Calculated properties

orthorhombic Ga2Ba5Se8 (space group Cmce) / r²SCAN+rVV10 / K/G 1.78 / longitudinal sound velocity 3.46 km s⁻¹ / transverse acoustic velocity 1.96 km s⁻¹ / Debye sound velocity v_D 2.18 km s⁻¹ / Debye temperature 209 K / theoretical minimum κ_L 0.43 W/mK
tetragonal Bi2Ni2HfMg (space group I-42d) / r2SCAN meta-GGA / K/G 1.71 / longitudinal sound velocity 4.14 km s⁻¹ / transverse acoustic velocity 2.37 km s⁻¹ / Debye sound velocity v_D 2.63 km s⁻¹ / Debye temperature 289 K / theoretical minimum κ_L 0.67 W/mK
monoclinic FeRb3O3 (space group C2/m) / r²SCAN+U / K/G 2.58 / longitudinal sound velocity 3.76 km s⁻¹ / transverse acoustic velocity 1.90 km s⁻¹ / Debye sound velocity v_D 2.13 km s⁻¹ / Debye temperature 233 K / theoretical minimum κ_L 0.57 W/mK
Pd3(AsO4)2 (space group P-1) / r2SCAN meta-GGA / K/G 1.81 / longitudinal sound velocity 3.93 km s⁻¹ / transverse acoustic velocity 2.22 km s⁻¹ / Debye sound velocity v_D 2.46 km s⁻¹ / Debye temperature 303 K / theoretical minimum κ_L 0.79 W/mK
tetragonal PtIr2Nb3 (space group P4/mmm) / r2SCAN meta-GGA (remark: metallic, and in good metals electrons carry most of the heat) / K/G 2.39 / longitudinal sound velocity 5.26 km s⁻¹ / transverse acoustic velocity 2.73 km s⁻¹ / Debye sound velocity v_D 3.05 km s⁻¹ / Debye temperature 361 K / theoretical minimum κ_L 0.94 W/mK
tetragonal ScNdSi (space group I4/mmm) / r2SCAN meta-GGA (remark: metallic, and in good metals electrons carry most of the heat) / K/G 1.47 / longitudinal sound velocity 5.28 km s⁻¹ / transverse acoustic velocity 3.15 km s⁻¹ / Debye sound velocity v_D 3.49 km s⁻¹ / Debye temperature 357 K / theoretical minimum κ_L 0.76 W/mK
monoclinic La6SbAs2P3 (space group C2/m) / r²SCAN+rVV10 (remark: metallic, and in good metals electrons carry most of the heat) / K/G 1.63 / longitudinal sound velocity 4.79 km s⁻¹ / transverse acoustic velocity 2.78 km s⁻¹ / Debye sound velocity v_D 3.09 km s⁻¹ / Debye temperature 298 K / theoretical minimum κ_L 0.61 W/mK
orthorhombic FeTh2B10 (space group Pbam) / r2SCAN meta-GGA (remark: metallic, and in good metals electrons carry most of the heat) / K/G 1.25 / longitudinal sound velocity 7.52 km s⁻¹ / transverse acoustic velocity 4.68 km s⁻¹ / Debye sound velocity v_D 5.16 km s⁻¹ / Debye temperature 709 K / theoretical minimum κ_L 2.0 W/mK
monoclinic CoAgF3 (space group C2/m) / r²SCAN+U / K/G 4.88 / longitudinal sound velocity 4.00 km s⁻¹ / transverse acoustic velocity 1.60 km s⁻¹ / Debye sound velocity v_D 1.82 km s⁻¹ / Debye temperature 228 K / theoretical minimum κ_L 0.71 W/mK
orthorhombic ScBiO3 (space group Pnma) / r2SCAN meta-GGA / K/G 1.60 / longitudinal sound velocity 4.98 km s⁻¹ / transverse acoustic velocity 2.91 km s⁻¹ / Debye sound velocity v_D 3.22 km s⁻¹ / Debye temperature 401 K / theoretical minimum κ_L 1.0 W/mK
ScPdSn (space group P-62c) / r2SCAN meta-GGA (remark: metallic, and in good metals electrons carry most of the heat) / K/G 2.05 / longitudinal sound velocity 4.93 km s⁻¹ / transverse acoustic velocity 2.68 km s⁻¹ / Debye sound velocity v_D 2.99 km s⁻¹ / Debye temperature 331 K / theoretical minimum κ_L 0.79 W/mK
triclinic C12H12FNO3 (space group P-1) / r²SCAN+rVV10 / K/G 2.33 / longitudinal sound velocity 3.63 km s⁻¹ / transverse acoustic velocity 1.90 km s⁻¹ / Debye sound velocity v_D 2.12 km s⁻¹ / Debye temperature 304 K / theoretical minimum κ_L 0.96 W/mK
Rh6In2C (space group Fm-3m) / r2SCAN meta-GGA (remark: metallic, and in good metals electrons carry most of the heat) / K/G 2.57 / longitudinal sound velocity 5.51 km s⁻¹ / transverse acoustic velocity 2.79 km s⁻¹ / Debye sound velocity v_D 3.13 km s⁻¹ / Debye temperature 385 K / theoretical minimum κ_L 1.1 W/mK
monoclinic AlNiV3 (space group P21/m) / r2SCAN meta-GGA (remark: metallic, and in good metals electrons carry most of the heat) / K/G 2.01 / longitudinal sound velocity 6.64 km s⁻¹ / transverse acoustic velocity 3.63 km s⁻¹ / Debye sound velocity v_D 4.05 km s⁻¹ / Debye temperature 512 K / theoretical minimum κ_L 1.4 W/mK
tetragonal AlAgCl4 (space group I-4) / r²SCAN+rVV10 / K/G 4.14 / longitudinal sound velocity 2.47 km s⁻¹ / transverse acoustic velocity 1.05 km s⁻¹ / Debye sound velocity v_D 1.19 km s⁻¹ / Debye temperature 119 K / theoretical minimum κ_L 0.29 W/mK
tetragonal Bi2Pd4Zr3Sb2 (space group I-42m) / r2SCAN meta-GGA / K/G 2.48 / longitudinal sound velocity 4.31 km s⁻¹ / transverse acoustic velocity 2.21 km s⁻¹ / Debye sound velocity v_D 2.47 km s⁻¹ / Debye temperature 257 K / theoretical minimum κ_L 0.59 W/mK
rhombohedral Y2GeTe (space group R-3m) / r²SCAN+rVV10 (remark: metallic, and in good metals electrons carry most of the heat) / K/G 1.51 / longitudinal sound velocity 4.65 km s⁻¹ / transverse acoustic velocity 2.76 km s⁻¹ / Debye sound velocity v_D 3.06 km s⁻¹ / Debye temperature 302 K / theoretical minimum κ_L 0.62 W/mK
tetragonal Ag2La2O2SeS (space group P4mm) / r2SCAN meta-GGA / K/G 2.07 / longitudinal sound velocity 4.31 km s⁻¹ / transverse acoustic velocity 2.33 km s⁻¹ / Debye sound velocity v_D 2.61 km s⁻¹ / Debye temperature 288 K / theoretical minimum κ_L 0.69 W/mK
huntite-type NdFe3B4O12 / r²SCAN+U / K/G 3.18 / longitudinal sound velocity 7.54 km s⁻¹ / transverse acoustic velocity 3.55 km s⁻¹ / Debye sound velocity v_D 3.99 km s⁻¹ / Debye temperature 548 K / theoretical minimum κ_L 1.7 W/mK
tetragonal Mg5YLa2 (space group I4/mmm) / r2SCAN meta-GGA (remark: metallic, and in good metals electrons carry most of the heat) / K/G 2.02 / longitudinal sound velocity 4.10 km s⁻¹ / transverse acoustic velocity 2.24 km s⁻¹ / Debye sound velocity v_D 2.50 km s⁻¹ / Debye temperature 245 K / theoretical minimum κ_L 0.52 W/mK
triclinic Mo4SrBa3O16 (space group P1) / r2SCAN meta-GGA / K/G 2.38 / longitudinal sound velocity 4.58 km s⁻¹ / transverse acoustic velocity 2.38 km s⁻¹ / Debye sound velocity v_D 2.66 km s⁻¹ / Debye temperature 313 K / theoretical minimum κ_L 0.81 W/mK
CuNiCoSe4 (space group Imma) / r2SCAN meta-GGA (remark: metallic, and in good metals electrons carry most of the heat) / K/G 2.68 / longitudinal sound velocity 4.69 km s⁻¹ / transverse acoustic velocity 2.34 km s⁻¹ / Debye sound velocity v_D 2.63 km s⁻¹ / Debye temperature 299 K / theoretical minimum κ_L 0.76 W/mK
orthorhombic Sn2PtMg8 (space group Immm) / r2SCAN meta-GGA (remark: metallic, and in good metals electrons carry most of the heat) / K/G 2.18 / longitudinal sound velocity 4.27 km s⁻¹ / transverse acoustic velocity 2.28 km s⁻¹ / Debye sound velocity v_D 2.54 km s⁻¹ / Debye temperature 273 K / theoretical minimum κ_L 0.64 W/mK
La3Mg5 (space group Cmmm) / r2SCAN meta-GGA (remark: metallic, and in good metals electrons carry most of the heat) / K/G 1.81 / longitudinal sound velocity 3.97 km s⁻¹ / transverse acoustic velocity 2.24 km s⁻¹ / Debye sound velocity v_D 2.49 km s⁻¹ / Debye temperature 240 K / theoretical minimum κ_L 0.49 W/mK